Ti7Ni [I4/mmm]; MEAM (force field) (remark: doubtful: it relaxed to a cell whose proportions differ from the given one's by over 8%); stiffness matrix element C44: 71.46 GPa; VRH Poisson's ratio: 0.093; longitudinal wave velocity of the polycrystalline aggregate: 6.187 km s⁻¹; transverse elastic wave velocity in the polycrystal: 4.144 km s⁻¹; θ<sub>D</sub> from the mean sound velocity: 529.0 K
Hf3Co2Li3 [P-62m]; SevenNet-0 (machine-learned potential) (remark: doubtful: it relaxed to a cell whose proportions differ from the given one's by over 8%); stiffness matrix element C44: 23.70 GPa; VRH Poisson's ratio: 0.401; longitudinal wave velocity of the polycrystalline aggregate: 3.596 km s⁻¹; transverse elastic wave velocity in the polycrystal: 1.460 km s⁻¹; θ<sub>D</sub> from the mean sound velocity: 191.8 K
CoBi2O6 [P-31m]; GGA-PBEsol (remark: doubtful); stiffness matrix element C44: 87.39 GPa; VRH Poisson's ratio: 0.305; longitudinal wave velocity of the polycrystalline aggregate: 4.878 km s⁻¹; transverse elastic wave velocity in the polycrystal: 2.585 km s⁻¹; θ<sub>D</sub> from the mean sound velocity: 374.4 K
AgTlSiSe4 [I-4]; PET-OMAD-S (machine-learned potential); stiffness matrix element C44: 22.50 GPa; VRH Poisson's ratio: 0.258; longitudinal wave velocity of the polycrystalline aggregate: 2.999 km s⁻¹; transverse elastic wave velocity in the polycrystal: 1.712 km s⁻¹; θ<sub>D</sub> from the mean sound velocity: 193.2 K
Co<sub>3</sub>Cu<sub>2</sub> [R-3m]; EAM (force field); stiffness matrix element C44: 48.73 GPa; VRH Poisson's ratio: 0.325; longitudinal wave velocity of the polycrystalline aggregate: 5.041 km s⁻¹; transverse elastic wave velocity in the polycrystal: 2.567 km s⁻¹; θ<sub>D</sub> from the mean sound velocity: 380.2 K
B<sub>2</sub>AsN [P-4m2]; GGA-PBEsol; stiffness matrix element C44: 175.3 GPa; VRH Poisson's ratio: 0.193; Vickers hardness H<sub>V</sub> from an empirical formula: 24.98 GPa; longitudinal wave velocity of the polycrystalline aggregate: 9.426 km s⁻¹; transverse elastic wave velocity in the polycrystal: 5.814 km s⁻¹; θ<sub>D</sub> from the mean sound velocity: 905.5 K
CaIn<sub>2</sub>CdCl<sub>6</sub> [R3]; PET-OMAD-S (machine-learned potential); stiffness matrix element C44: 9.78 GPa; VRH Poisson's ratio: 0.370; longitudinal wave velocity of the polycrystalline aggregate: 3.185 km s⁻¹; transverse elastic wave velocity in the polycrystal: 1.445 km s⁻¹; θ<sub>D</sub> from the mean sound velocity: 160.0 K
PbGe<sub>2</sub>SSe<sub>2</sub> [P3m1]; PET-MAD-S 1.6 (machine-learned potential); stiffness matrix element C44: 30.42 GPa; VRH Poisson's ratio: 0.251; longitudinal wave velocity of the polycrystalline aggregate: 3.238 km s⁻¹; transverse elastic wave velocity in the polycrystal: 1.866 km s⁻¹; θ<sub>D</sub> from the mean sound velocity: 212.1 K
CdNi<sub>2</sub>Br<sub>6</sub> [P-31m]; rVV10; stiffness matrix element C44: 4.68 GPa; max. atomic spin moment m<sub>s</sub>: 1.414 Bohr magnetons; VRH Poisson's ratio: 0.315
Ta2Co9Ni [P4/mmm]; SevenNet-0 (machine-learned potential); stiffness matrix element C44: 97.17 GPa; VRH Poisson's ratio: 0.355; longitudinal wave velocity of the polycrystalline aggregate: 5.124 km s⁻¹; transverse elastic wave velocity in the polycrystal: 2.431 km s⁻¹; θ<sub>D</sub> from the mean sound velocity: 358.9 K
ordered Mg<sub>0.5</sub>Cd<sub>0.5</sub>O [P4/mmm]; MACE-MPA-0 (machine-learned potential); stiffness matrix element C44: 69.50 GPa; VRH Poisson's ratio: 0.300; longitudinal wave velocity of the polycrystalline aggregate: 6.169 km s⁻¹; transverse elastic wave velocity in the polycrystal: 3.299 km s⁻¹; θ<sub>D</sub> from the mean sound velocity: 479.3 K
TaVNi<sub>12</sub>Ga<sub>2</sub> [I4/mmm]; MACE-MPA-0 (machine-learned potential); stiffness matrix element C44: 125.3 GPa; VRH Poisson's ratio: 0.291; longitudinal wave velocity of the polycrystalline aggregate: 5.810 km s⁻¹; transverse elastic wave velocity in the polycrystal: 3.155 km s⁻¹; θ<sub>D</sub> from the mean sound velocity: 462.8 K